DFT results

| Crystal | System | Method | Ionisation energy [eV] |
|---|---|---|---|
| alpha-plumbous fluoride | (0 0 1) surface, slab thickness = 15.7 Å | AM05 | 6.27 |